Calculated properties

* Na7Al(CO3)2(HCO3)2F4 [P-1]: DFT-r2SCAN m_e* at 24° from b 0.57 m_e, effective mass of electrons at an angle of 16° to [10−1] 0.62 m_e, effective mass of electrons at an angle of 22° to [1−11] 0.64 m_e
* TcCs2Br2Cl4 [C2/m]: r²SCAN+rVV10 electron effective mass m_e* along the b direction 7.5 m_e
* VTa2O6 [C2/m]: r²SCAN+U electron effective mass m_e* along the b direction 0.64 m_e, electron effective mass perpendicular to the bc plane 2.3 m_e, c-axis electron effective mass 6.3 m_e
* HoCeH2I4 [P-6m2]: r²SCAN+rVV10 m_n* parallel to the (001) plane 41 m_e
* SrSO4 [Pnma]: DFT-r2SCAN electron effective mass m_e* along the a direction 0.48 m_e, electron effective mass m_e* along the b direction 0.51 m_e, c-axis electron effective mass 0.51 m_e
* ordered Ba3Sb0.5P1.5 [P21/m]: r²SCAN+rVV10 electron effective mass m_e* along the b direction 0.36 m_e, effective mass of electrons in the [101] direction 0.69 m_e, effective mass of electrons in the [10−1] direction 1.2 m_e
* Ga2Te3 [Cc]: r²SCAN+rVV10 effective mass of conduction electrons along a direction inclined 33° to the reciprocal lattice vector a* 0.18 m_e, electron mass 33° off the c-axis 0.35 m_e, electron effective mass m_e* along the b direction 0.61 m_e; vs lab value: Ga2Te3 (α, cubic, F-43m): electron mass 0.39 m_e
* Ba3MnNb2O9 [P-3m1]: r²SCAN+U m_n* parallel to the (001) plane 0.85 m_e, c-axis electron effective mass 0.96 m_e
* Bi2TbTl3Se6 [C2/m]: r²SCAN+rVV10 effective mass of electrons at an angle of 12° to [10−1] 0.16 m_e, electron effective mass m_e* along the b direction 0.32 m_e, effective mass of electrons at an angle of 17° to [101] 0.42 m_e
* Rb2F13 [P-1]: DFT-r2SCAN m_e* at 11° from b 5.9 m_e, effective mass of conduction electrons along a direction inclined 19° to the reciprocal lattice vector a* 16 m_e
* NaLaCr2O8 [I-4m2]: DFT-r2SCAN m_n* parallel to the (001) plane 1.4 m_e, c-axis electron effective mass 1.5 m_e
* AuRbBr2 [R-3m]: r²SCAN+rVV10 m_n* parallel to the (001) plane 0.83 m_e, c-axis electron effective mass 0.40 m_e
* NbAgTl2S4 [Fddd]: r²SCAN+rVV10 electron effective mass m_e* along the a direction 0.95 m_e, c-axis electron effective mass 1.0 m_e, electron effective mass m_e* along the b direction 1.3 m_e
* NpGaSrO6 [P-31c]: DFT-r2SCAN m_n* parallel to the (001) plane 46 m_e
* TiLiO2 [Fddd]: r²SCAN+U electron effective mass m_e* along the a direction 0.55 m_e, electron effective mass m_e* along the b direction 0.58 m_e, c-axis electron effective mass 3.0 m_e
* stillwellite-type SrBPO5: DFT-r2SCAN m_n* parallel to the (001) plane 0.50 m_e, c-axis electron effective mass 0.50 m_e
* ordered K1.5Na0.5MoO4 [P-3m1]: DFT-r2SCAN m_n* parallel to the (001) plane 5.1 m_e, c-axis electron effective mass 20 m_e
* HfY2K2Se6 [C2/m]: r²SCAN+rVV10 electron effective mass m_e* along the b direction 0.38 m_e, effective mass of conduction electrons along a direction inclined 6° to the reciprocal lattice vector a* 0.75 m_e, electron mass 6° off the c-axis 1.5 m_e
* Sb3NS3 [P63/m]: r²SCAN+rVV10 m_n* parallel to the (001) plane 8.9 m_e, c-axis electron effective mass 0.051 m_e
* YLi2AtO6 [R-3]: DFT-r2SCAN m_n* parallel to the (001) plane 1.5 m_e, c-axis electron effective mass 0.93 m_e
* CaNaPO4 [Cmcm]: DFT-r2SCAN c-axis electron effective mass 0.48 m_e, electron effective mass m_e* along the a direction 0.52 m_e, electron effective mass m_e* along the b direction 0.53 m_e
* NaFeSe2 [C2/c]: DFT-r2SCAN electron mass 2° off the c-axis 3.1 m_e, electron effective mass m_e* along the b direction 6.0 m_e, effective mass of conduction electrons along a direction inclined 2° to the reciprocal lattice vector a* 9.7 m_e
* RbVCl3 [P63/mmc]: r²SCAN+U+rVV10 m_n* parallel to the (001) plane 5.2 m_e, c-axis electron effective mass 8.6 m_e
* InMgRbP2 [C2/m]: r²SCAN+rVV10 electron effective mass m_e* along the b direction 0.12 m_e, electron effective mass in a direction tilted 13 degrees from the perpendicular to the ab plane 0.35 m_e, m_e* at 13° from a 0.41 m_e